Calculated properties

formula & symmetry & system & theory & remark & result \\
\hline
hydroxylated (0001) surface of α-Al2O3 with a bridging OH density of 15.3 nm⁻² & - & surface O atom (bonded to 2 Al, and to Al of the adsorbate; level with the adsorbate-free surface's top heavy atom) beside the adsorbed product of the step O-H* + AlCl3 → O-AlCl2* + HCl, surface coverage 0.73 nm⁻² & r2SCAN on r2SCAN+rVV10 geometries & the product may have lower forms & net Bader charge of the oxygen atom in the ground state -1.65 e; Q_Bader of O (final state, incl. core-hole charge) -0.93 e \\
gas-phase reaction Mo(cyclo[CH2CHCHCHCHCHCH])(CO)2 + SiF(OH)(OSiH3)2 → MoH(cyclo[CH2CHCHCHCHCHCH])(OSiF(OSiH3)2)(CO)2 & - & second reactant: a molecular model of a silanol beside a fluoride; surface modeled: silica & transition-state theory with Eckart tunneling on r2SCAN-D4//ωB97X-D3(BJ) & not checked against measurements; overstated, as the saddle lies below the reactants & common logarithm of the high-pressure limiting rate coefficient in cm³ molecule⁻¹ s⁻¹ at 100 °C -13.5; common logarithm of the high-pressure limiting rate coefficient in cm³ molecule⁻¹ s⁻¹ at 200 °C -14.4; common logarithm of the high-pressure limiting rate coefficient in cm³ molecule⁻¹ s⁻¹ at 300 °C -14.9; common logarithm of the high-pressure limiting rate coefficient in cm³ molecule⁻¹ s⁻¹ at 400 °C -15.3 \\
gas-phase dissociative electron attachment e⁻ + S(OMe)2 → S(OMe)⁻ + OCH3 & - & - & PBE0-D3(BJ)//ωB97X-D3(BJ) & not checked against measurements & thermochemical threshold at 0 K 1.00 eV \\
amorphous indium zinc oxide with an atomic In:Zn ratio of 1:5 & - & H atom (neighbours In at 1.73 Å (which has 4 O); nearest O at 2.90 and 2.94 Å) at an O vacancy holding one H (charge -1; as H on metal; the missing O was bonded to 3 In; nearest metals In at 2.1 Å, In at 2.1 Å, In at 2.3 Å, In at 3.5 Å and Zn at 3.5 Å) & HSE06 on r2SCAN geometries & such values missed their lab check, which had only other elements; a learned potential made the glass; it may ionize in a larger cell; metals trap two of the electrons, and in HSE06 such forms are almost never as stable as charge +1 & ²H quadrupole coupling C_Q (eQV_zz/h) 0.061 MHz; quadrupolar asymmetry 0.11 \\
gas-phase reaction MoOCl4 + C6H5OH → Mo(OC6H5)(OH)Cl4 & - & second reactant: a molecular model of a phenolic hydroxyl; surface modeled: an oxidised carbon mask, or a resist & ωB97M-V//ωB97X-D3(BJ) & not checked against measurements & enthalpy of activation at 298 K (singlet pathway, from separated reactants) 109.7 kJ mol⁻¹ \\
O interstitial at the asymmetric Σ75 (3 -4 0)/(2 -11 10) grain boundary in bcc Mo (52.2°) & - & site 1 of 142, sorted from most to least stable with an ML potential, 0.67 solute atoms nm⁻² & RPBE & not checked against measurements & segregation energy vs. lowest-energy bulk site in Mo (E_seg < 0: bound) -2.71 eV \\
diamond cubic Si & - & vacancy on the Si sublattice, charge state +2, free-carrier scattering neglected & r2SCAN + T-matrix and Boltzmann transport & this method missed its lab check on dopants that give free carriers; the change in the bonds probably reaches beyond the atoms calculated; rough, as it's largely extrapolated to long waves; a lower structure may have been missed; this charge state may not be the stable one; rough, as an atom is too loosely held to be harmonic; sensitive to a small gap between the defect's levels & phonon thermal conductivity at 300 K and a defect density of 1 × 10²¹ cm⁻³ 15.1 W m⁻¹ K⁻¹ \\
rock salt NbC & Fm-3m & - & rev-vdW-DF2 & - & closest C–C separation 3.165 Å; minimum C-Nb distance 2.238 Å; closest Nb–Nb separation 3.165 Å \\
CO on CoSi(100) with mixed Co/Si termination & - & lateral cell area: 1.17 nm² & RPBE//rev-vdW-DF2 & not checked against measurements & mean energy of adsorption per adsorbed species at 0.9 nm⁻² (more negative = stronger binding, zero = unbound) -1.72 eV; mean energy of adsorption per adsorbed species at 3.4 nm⁻² (more negative = stronger binding, zero = unbound) -1.72 eV; mean energy of adsorption per adsorbed species at 5.1 nm⁻² (more negative = stronger binding, zero = unbound) -1.71 eV; mean energy of adsorption per adsorbed species at 6.0 nm⁻² (more negative = stronger binding, zero = unbound) -1.47 eV; mean energy of adsorption per adsorbed species at 8.5 nm⁻² (more negative = stronger binding, zero = unbound) -1.00 eV; mean energy of adsorption per adsorbed species at 10.2 nm⁻² (more negative = stronger binding, zero = unbound) -0.79 eV \\
[NbO2(OH)3]2− in water & - & distorted trigonal bipyramidal, singlet & B3LYP-D4/C-PCM with no outer waters & - & largest harmonic vibrational wave number ν̃ 3815 1/cm \\
aqueous oxidation of the Si-As bond of Si(OH)3-AsH2 (a cluster model of arsenic-doped silicon) by peracetic acid & - & multistep oxidation in 1 M etchant with 3 extra explicit solvent waters & ωB97M-V/C-PCM//B3LYP-D4 & this method missed its lab check; the change with temperature is unreliable; B3LYP-D4 and ωB97M-V disagree, so the saddle may be misplaced & log10 k (Eyring, per bond, k in s⁻¹, 80 °C, 1 M etchant) -2.0 \\
dissociation of Al(N(CH3)2)F2* into AlF2* and N(CH3)2* on Al-terminated Al3Ti(110) & - & - & optB88-vdW//rev-vdW-DF2 & this method puts whole depositions too far uphill & ΔE_rxn (species adsorbed separately) 0.43 eV \\
transition state of the gas-phase reaction RuO4 + cyclo[NHSiH2NHSiH2] → RuO3(cyclo[NSiH2NHSiH2])(OH) & - & singlet path; second reactant: a molecular model of a silazane ring of two Si; surface modeled: silicon nitride & ωB97X-D3(BJ) & spin-contaminated & breaking H–N bond length 1.33 Å; Mayer bond order of the breaking H–N bond 0.36; bond-forming Ru···N distance 2.19 Å; Mayer's bond order for the nascent ruthenium-nitrogen bond 0.61; bond-forming H···O distance 1.17 Å; Mayer's bond order for the nascent hydrogen-oxygen bond 0.57 \\
D022 TaNi3 & I4/mmm & - & r2SCAN + SOC + Boltzmann transport & the same calculation in r2SCAN missed its lab check & electron mean free path λ along a at 295 K, from the ρλ product and the phonon-limited resistivity 14.4 nm; electron mean free path λ along c at 295 K, from the ρλ product and the phonon-limited resistivity 12.7 nm; λe along a (current-weighted, T = 295 K) 14.9 nm; electron mean free path along [001], weighted by contribution to the current, at 295 K 13.9 nm \\
hydrogenated amorphous silicon carbide (SiC:H) with 42% H (modelled as Si40C44H60) & - & one N2 molecule, at one cell's bottleneck, in a ring of 9 Si and 9 C atoms, centred 1.51 Å from the nearest atom of the undisturbed glass, closest contact N to H 1.86 Å & r2SCAN on r2SCAN+rVV10 geometries & not checked against measurements; the glass is a bond-switching model; the top is approximate, as no saddle converged & permeation energy barrier ΔE_perm (top of the easiest pathway through the glass, with the free gas as zero) 2.23 eV; diffusion barrier (highest point on the lowest-barrier path through the glass, relative to the lowest-energy site) 2.30 eV \\
OH-covered amorphous InGaZnO4 (6.9 nm⁻²) & - & etch step *In + *OH + HI(g) → *In-I + H2O(g) (HI turning OH into H2O, with its I going to In), A = 1.16 nm² per surface cell & rev-vdW-DF2//r2SCAN+rVV10 & not checked against measurements; a better way to the gas may need less; no saddle was found; one patch of a glass that a learned potential made; the barrier from the intact adsorbed state is unknown; the surface is metastable, as it has a lower form & max_(i<j) (Ej − Ei) along the reaction path, including desorption 0.47 eV \\
an adlayer of CH3O on Si-terminated MnP-type RhSi(011) (axes b < a < c) & - & 1.58 nm² cell & r2SCAN+rVV10//rev-vdW-DF2 & not checked against measurements; the surface itself rearranges & adlayer energy of formation normalized per adsorbate, 6.3 adsorbates per nm², reference gases CH4, H2O and H2 0.01 eV; adlayer energy of formation normalized per adsorbate, 7.6 adsorbates per nm², reference gases CH4, H2O and H2 0.15 eV; adlayer energy of formation normalized per adsorbate, 8.8 adsorbates per nm², reference gases CH4, H2O and H2 0.31 eV; adlayer energy of formation normalized per adsorbate, 10.1 adsorbates per nm², reference gases CH4, H2O and H2 0.47 eV \\
gas-phase dissociation SnMe3(OH)⁺ → SnMe2(OH) + CH3⁺ & - & - & ωB97M-V//ωB97X-D3(BJ) & not checked against measurements & ΔE of dissociation at 0 K 3.82 eV \\
the aqueous cleavage of the Si-C bond of Si(OH)3-CH2Cl (a cluster model of a low-k film, as made or after a plasma) by water & - & 3 further explicit waters, in pure water, an alternative to the lowest path found, associative path & LC-ωPBE-D3(BJ)/SMD//B3LYP-D4 & this method missed its lab check & ΔG‡ at 25 °C (maximum rise in G from the reactants or any prior minimum) 185.7 kJ mol⁻¹ \\
surface dissociation step SiH2F2* + * → SiHF2* + H* on Ni/Si-terminated NiSi(111) & - & - & RPBE//rev-vdW-DF2 & the reactant is unbound in this method, so this means little & activation barrier relative to the adsorbed reactant 0.33 eV \\
monoclinic ZrO2 & P21/c & Si on Zr's site next to interstitial H, charge +1 & r²SCAN & - & QTAIM charge of a single Zr atom 3.7 Å away from the defect centre 2.66 e; QTAIM charge of a single Zr atom 4.0 Å away from the defect centre 2.66 e; QTAIM charge of a single O atom 4.0 Å away from the defect centre -1.36 e \\
gas-phase reaction SbH2Cl⁻ → SbH2 + Cl⁻ & - & - & ωB97M-V//ωB97X-D3(BJ) & not checked against measurements & ΔE of dissociation at 0 K 0.57 eV \\
GaAl7N8 & Cm & Sn-for-Ga substitution (Sn_Ga), atomically ordered alloy & r²SCAN & - & number of unpaired electrons per defect of charge +1 0.0; number of unpaired electrons per defect of charge 0 1; number of unpaired electrons per defect of charge -1 0.0 \\
zinc blende SiGe & F-43m & vacancy–H complex (Va_Si–H_i), an ordered alloy, charge 0, Cs symmetry, atom: the defect's H, with 1 Ge as neighbours & r²SCAN & - & decrease in harmonic zero-point energy on replacing hydrogen with deuterium 56 meV \\
interstitial molecular H2 in amorphous indium zinc oxide (In:Zn = 1:2) & - & Fermi energy at the conduction band edge, relative to gaseous H2 & r²SCAN & a learned potential made the glass; not checked against measurements & standard deviation of the formation energy of intact H2 over void-adjacent sites in charge state 0 0.14 eV \\
Nb-on-Ta substitutional defect at the 180° ferroelectric domain wall parallel to (11-20) in R3c LiTaO3 & - & Y-type domain wall, defect charge 0, position (0, 0, 0) referred to the paraelectric parent's rhombohedral cell, one defect per 81 Å² in the wall plane & HSE06 on r2SCAN+rVV10 geometries & not checked against measurements & energy barrier for the domain wall to step through the defect in the easier direction 0.115 eV; migration barrier for the domain-wall step through the defect, harder direction 0.115 eV; overall energy barrier for the domain wall to pass the defect, easier direction 0.148 eV; overall activation energy for the domain wall to cross the defect, harder direction 0.148 eV; domain-wall motion barrier without the defect, for the same wall area 0.099 eV \\
Br-covered Pt(111) at a coverage of 1.2 Br atoms/nm², starting from the clean surface & - & A = 0.80 nm² per surface cell & r2SCAN+rVV10 & r2SCAN+rVV10's magnetism here may be an artefact & mean Bader charge on adsorbed Br coordinated to 3 Pt at the fcc site -0.15 e; average bond distance r(Br–Pt) at the fcc adsorption site (added Br coordinated by 3 Pt) 2.571 Å \\
gas-phase reaction BBr3 + H2S → BBr2(SH) + HBr & - & - & CCSD(T)//PBE0-D3(BJ) & not checked against measurements & reaction enthalpy at 298 K -5.6 kJ mol⁻¹ \\
4H-SiC & P6_3mc & Al–O complex (Al_Si–O_i), 4H polytype, charge -1, on the Si site with 4 C at 1.88 to 1.89 Å, atom: O with 1 C at 1.42 Å, 1 Si at 1.60 Å and 1 Al at 2.20 Å, part of the defect & HSE06 ΔSCF on r2SCAN geometries & such values missed their lab check & O 1s core-level shift with respect to O_C in the +2 charge state -2.62 eV \\
Ge-alloyed polar Pca2₁ ZrO2 with Ge on 6.25% of cation sites & - & film orientation (001), biaxial strain +2%, alloy model: one Zr30Ge2O64 SQS, domain state: single, tensor axes: 1 = long axis, 3 = P direction from the fluorite reference & DFT-LDA & not checked against measurements & stiffness coefficient C44 76 GPa; stiffness coefficient C55 49 GPa; stiffness coefficient C66 84 GPa \\
amorphous form of Ga2O3 & - & Ga atom (bonded to 5 O at 1.90 to 1.97 Å), sample 1, generated by quenching, no defect introduced & r²SCAN & such values missed their lab check; a learned potential made the glass & C_Q(⁷¹Ga) -11.9 MHz; quadrupolar asymmetry 0.50 \\
aqueous half-reaction [Fe(NH3)4(H2O)2]³⁺ + e⁻ ⇌ [Fe(NH3)4(H2O)2]²⁺ & - & - & ωB97M-V/SMD//B3LYP-D4 with no outer waters and a literature proton hydration energy & this method missed its lab check; the method's mean absolute error on like measurements is 0.49 V; a species may have a lower form & E⁰ vs. standard hydrogen electrode 1.43 V \\